Calculated properties

## ScNi2Ga on ZnO(0001)
r2SCAN with HSE06 band edges results
remark: this method failed its lab check
electron barrier: -0.71 eV
hole barrier: 3.21 eV

## ZrSe₃ (001) covered by Si (110)
r2SCAN+rVV10 results
work of separation: 0.80 J/m²
shortest distance across: 2.44 Å
interface dipole: -0.12 eV

## AlGaN₂ (0001)–Ni₂P interface
DFT (r2SCAN) results
interface energy: 1.01 J/m²

## Al₂O₃ with a crystalline Pd₃Ru metal gate, interfacial oxygen 4.5 nm⁻²
DFT (r2SCAN) results
remark: a learned potential made the glass; this method failed its lab check
effective work function: 6.255 eV

## CaHfO₃/LaGaₓIn₁₋ₓO₃ (x = 0.5) interface, (001) orientation, at the in-plane lattice constant of K₀.₅Ag₀.₅TaO₃
a dielectric-dependent hybrid + spin-orbit coupling results
hole barrier from the first layer into the second: -0.371 eV
computed first layer's gap: 6.713 eV
computed second layer's gap: 5.432 eV

## AlAs₁₋ₓPₓ (x = 0.0625)/InₓAl₁₋ₓAs (x = 0.1875) interface, (001) orientation, at the in-plane lattice constant of GaAs
HSE06 + spin-orbit coupling results
electron barrier from the first layer into the second: 0.071 eV
hole barrier from the first layer into the second: -0.210 eV
computed first layer's gap: 1.987 eV
computed second layer's gap: 1.848 eV

## HfSe₂ (0001)/MgF₂ (110) stack
r2SCAN+rVV10 with HSE06 band edges results
valence offset (film less substrate): 5.53 eV
conduction offset (film less substrate): -3.11 eV

## P-3m1 PtSe2(0001) on I-42d AgInTe2(001)
r2SCAN+rVV10 with HSE06 band edges results
remark: this method failed a lab check: a barrier's change between two metals on one substrate
electron barrier: -0.14 eV
hole barrier: 0.93 eV

## TeO₂ (100) covered by ThTe (100)
r2SCAN+rVV10 results
shortest distance across: 3.48 Å
interface dipole: -0.03 eV

## InₓAl₁₋ₓSb (x = 0.25)/InAs interface, (001) orientation, at the in-plane lattice constant of InAs
HSE06 + spin-orbit coupling results
electron barrier from the first layer into the second: -1.352 eV
hole barrier from the first layer into the second: 0.426 eV
computed first layer's gap: 1.226 eV
computed second layer's gap: 0.300 eV

## Ga₂AsP (100) [zincblende (110)]/AlAs (110) stack
r2SCAN+rVV10 with HSE06 band edges results
remark: not checked against measurements
valence offset (film less substrate): 0.41 eV
conduction offset (film less substrate): 0.19 eV

## Si (100)–C₄₉-TiSi₂ interface, with Y segregation
DFT (r2SCAN) results
interface energy: 1.13 J/m²

## ZrO₂ with a crystalline W₃TaC₄ metal gate
DFT (r2SCAN) results
remark: a learned potential made the glass; this method failed its lab check
effective work function: 3.950 eV

## 1L-PtSe₂ supported on IrTe₂
r2SCAN+rVV10 with HSE06 band edges results
remark: this method failed a lab check: a barrier's change between two contacts, against spectra
electron barrier: 0.792 eV
hole barrier: 0.95 eV

## MoSi₂ (101) covered by Y₅Si₃ (101̄0)
r2SCAN+rVV10 results
work of separation: 3.34 J/m²
shortest distance across: 2.68 Å
contact potential: -2.12 eV

## CdZnTe₂ (001)–PdIn interface
DFT (r2SCAN) results
interface energy: 0.72 J/m²